First-principles data

CrB-type ScSi in Cmcm was studied in r²SCAN+SOC (remark: not checked against measurements), where its ballistic-limit conductance per cross-sectional area, current crossing the (111) plane equals 0.610 ×10¹⁵ S/m² and its mean ballistic G/A, averaged over all planes equals 0.503 ×10¹⁵ S/m².
Within PBEsol, epsilon-NiIn (r2SCAN lattice parameters and atomic positions) is found to have a ballistic-limit conductance per cross-sectional area, current crossing the (0001) plane of 0.922 ×10¹⁵ S/m², a ballistic-limit conductance per cross-sectional area, current crossing the (10-10) plane of 0.340 ×10¹⁵ S/m², a ballistic-limit conductance per cross-sectional area, current crossing the (11-20) plane of 0.344 ×10¹⁵ S/m² and a ballistic-limit conductance per cross-sectional area, current crossing the (10-11) plane of 0.717 ×10¹⁵ S/m².
α-hafnium diantimonide (structure optimized with r2SCAN, axes chosen so that b > a > c) was studied in r2SCAN, where its ballistic-limit conductance per cross-sectional area, current crossing the (001) plane equals 0.0905 ×10¹⁵ S/m², its ballistic-limit conductance per cross-sectional area, current crossing the (100) plane equals 0.0674 ×10¹⁵ S/m², its ballistic-limit conductance per cross-sectional area, current crossing the (010) plane equals 0.105 ×10¹⁵ S/m², its ballistic-limit conductance per cross-sectional area, current crossing the (110) plane equals 0.0806 ×10¹⁵ S/m², its ballistic-limit conductance per cross-sectional area, current crossing the (101) plane equals 0.0890 ×10¹⁵ S/m² and its ballistic-limit conductance per cross-sectional area, current crossing the (011) plane equals 0.0931 ×10¹⁵ S/m².
Within r2SCAN, Y5Ge4 in Cmce (r2SCAN-optimized geometry with lattice parameters b < c < a) is found to have a ballistic-limit conductance per cross-sectional area, current crossing the (001) plane of 0.260 ×10¹⁵ S/m², a ballistic-limit conductance per cross-sectional area, current crossing the (100) plane of 0.0594 ×10¹⁵ S/m², a ballistic-limit conductance per cross-sectional area, current crossing the (010) plane of 0.253 ×10¹⁵ S/m², a ballistic-limit conductance per cross-sectional area, current crossing the (110) plane of 0.226 ×10¹⁵ S/m², a ballistic-limit conductance per cross-sectional area, current crossing the (101) plane of 0.235 ×10¹⁵ S/m² and a ballistic-limit conductance per cross-sectional area, current crossing the (011) plane of 0.266 ×10¹⁵ S/m².
Within r²SCAN+SOC, rammelsbergite (nickel diarsenide) (structure optimized with r2SCAN, axes chosen so that b > a > c) is found to have a ballistic-limit conductance per cross-sectional area, current crossing the (111) plane of 0.467 ×10¹⁵ S/m².
Y2Pd2In in P4/mbm (r2SCAN structure) was studied in HSE06, where its ballistic-limit conductance per cross-sectional area, current crossing the (001) plane equals 0.386 ×10¹⁵ S/m², its ballistic-limit conductance per cross-sectional area, current crossing the (100) plane equals 0.264 ×10¹⁵ S/m², its ballistic-limit conductance per cross-sectional area, current crossing the (110) plane equals 0.258 ×10¹⁵ S/m², its ballistic-limit conductance per cross-sectional area, current crossing the (101) plane equals 0.389 ×10¹⁵ S/m² and its ballistic-limit conductance per cross-sectional area, current crossing the (111) plane equals 0.383 ×10¹⁵ S/m².
Pt5TlSi in P4/mmm (r2SCAN lattice parameters and atomic positions) was studied in r²SCAN+SOC, where its ballistic-limit conductance per cross-sectional area, current crossing the (001) plane equals 0.361 ×10¹⁵ S/m², its ballistic-limit conductance per cross-sectional area, current crossing the (100) plane equals 0.525 ×10¹⁵ S/m², its ballistic-limit conductance per cross-sectional area, current crossing the (110) plane equals 0.519 ×10¹⁵ S/m², its ballistic-limit conductance per cross-sectional area, current crossing the (101) plane equals 0.493 ×10¹⁵ S/m² and its ballistic-limit conductance per cross-sectional area, current crossing the (111) plane equals 0.507 ×10¹⁵ S/m².
Within PBEsol, YRh2B2C in I4/mmm (r2SCAN lattice parameters and atomic positions) is found to have a ballistic-limit conductance per cross-sectional area, current crossing the (001) plane of 0.540 ×10¹⁵ S/m², a ballistic-limit conductance per cross-sectional area, current crossing the (100) plane of 0.585 ×10¹⁵ S/m², a ballistic-limit conductance per cross-sectional area, current crossing the (110) plane of 0.603 ×10¹⁵ S/m², a ballistic-limit conductance per cross-sectional area, current crossing the (101) plane of 0.577 ×10¹⁵ S/m² and a ballistic-limit conductance per cross-sectional area, current crossing the (111) plane of 0.595 ×10¹⁵ S/m².
Ba3Sn5 in Cmcm (r²SCAN geometry, b < a < c setting) was studied in PBEsol, where its ballistic-limit conductance per cross-sectional area, current crossing the (001) plane equals 0.206 ×10¹⁵ S/m², its ballistic-limit conductance per cross-sectional area, current crossing the (100) plane equals 0.164 ×10¹⁵ S/m², its ballistic-limit conductance per cross-sectional area, current crossing the (010) plane equals 0.196 ×10¹⁵ S/m², its ballistic-limit conductance per cross-sectional area, current crossing the (110) plane equals 0.190 ×10¹⁵ S/m², its ballistic-limit conductance per cross-sectional area, current crossing the (101) plane equals 0.185 ×10¹⁵ S/m² and its ballistic-limit conductance per cross-sectional area, current crossing the (011) plane equals 0.205 ×10¹⁵ S/m².
titanium diphosphide in Pnma (r²SCAN geometry, b < a < c setting) was studied in LAK, where its ballistic-limit conductance per cross-sectional area, current crossing the (111) plane equals 0.200 ×10¹⁵ S/m².
Within r2SCAN, CaIn in Pm-3m (r2SCAN lattice parameters and atomic positions) (remark: the lattice has imaginary phonons at 295 K in one or more functionals) is found to have a ballistic-limit conductance per cross-sectional area, current crossing the (001) plane of 0.499 ×10¹⁵ S/m², a ballistic-limit conductance per cross-sectional area, current crossing the (110) plane of 0.610 ×10¹⁵ S/m² and a ballistic-limit conductance per cross-sectional area, current crossing the (111) plane of 0.671 ×10¹⁵ S/m².
TiRuSi in Pnma (r²SCAN geometry, b < a < c setting) was studied in HSE06 (remark: its Fermi surface is small, so slight doping could change this greatly), where its ballistic-limit conductance per cross-sectional area, current crossing the (111) plane equals 0.0374 ×10¹⁵ S/m².